| Crystal | Case | Functional | Remark | Result |
|---|---|---|---|---|
| a-Si:H supercell of composition H12Si108 (hydrogen atomic fraction 10%) | one H2O molecule, min.-energy site, 1 cell, d(center–nearest atom) = 2.31 Å in pristine glass, min. contact d(H···H) = 1.94 Å | r²SCAN on r²SCAN+rVV10 geometries | not checked against measurements; a learned potential made the glass; for the intact gas, which may also react with the glass | solution energy (relative to the free gas, negative if bound) -0.12 eV |
| indium monoantimonide | Hf at the In position, chemical potentials referenced to the elemental phases | HSE06 | an unsure finite-size correction; a hybrid suits this metal reservoir poorly; not checked against measurements | defect formation energy with E_F halfway between the VBM and CBM 0.73 eV; favored charge state for the Fermi level at the gap center 1 e; formation energy at the VBM for charge state +1 0.55 eV |
| the gas-phase reaction AlH(CH3)I → Al(CH3) + HI | - | PBE0-D3(BJ) | - | modulus of the imaginary harmonic frequency of the transition structure 159 cm^-1; Al-H bond length in the transition state (breaking bond) 1.792 Å; Al-I bond length in the transition state (breaking bond) 3.196 Å; transition-state I–H distance for the bond being formed 1.87 Å |
| O-site vacancy in an amorphous InGaZnO4 model cooled at 3 K/ps | model 1 (168 atoms/cell) | DD-PBE0 + transition-state theory with r²SCAN prefactors | a learned potential made the glass; not checked against measurements; the highest saddle's energy is only estimated | log10 of the defect diffusivity in cm²/s, charge +2, 100 °C -22.1; log10 of the defect diffusivity in cm²/s, charge +2, 200 °C -17.5; log10 of the defect diffusivity in cm²/s, charge +2, 300 °C -14.5; log10 of the defect diffusivity in cm²/s, charge +2, 400 °C -12.4 |
| wurtzite Al0.67Sc0.33N with Ga on 50% of the cation sites | stress-free, one quasi-random Ga24Sc16Al8N48 cell, lowest unconstrained path found for polarization reversal in 48 formula units | r²SCAN | not checked against measurements | ferroelectric switching energy barrier 75.7 meV per formula unit |
| pristine Si–Co–Si trilayer-terminated CoSi2(111) | MoO2Cl2 adsorbed, lateral cell area: 1.10 nm² | r²SCAN+rVV10 | not checked against measurements; the adsorbed molecule has a nearly broken bond | E_ads of the molecule (negative = bound) -3.43 eV |
| amorphous SiO2 with a methylated surface, used as a model of SiOCH, having 2.8 Si-CH3 and 1.4 OH per square nanometer | reaction O-H* + Si(OH)(OtBu)3 → O-Si(OtBu)3* + H2O (Si(OH)(OtBu)3 = tris(tert-butoxy)(hydroxy)silane), lateral cell area: 1.45 nm² | r²SCAN+rVV10 | one patch of a glass that a learned potential made; the slab may have a lower form | length of the new Si-O bond in the product 1.64 Å |
| amorphous TiO2 | one Ar atom, at one cell's lowest site, centred 1.79 Å from the nearest atom of the undisturbed glass, closest contact Ar to O 2.58 Å | rev-vdW-DF2 on r²SCAN+rVV10 geometries | not checked against measurements; a learned potential made the glass; bonds of the glass change | solution energy (relative to the free gas, negative if bound) 1.04 eV |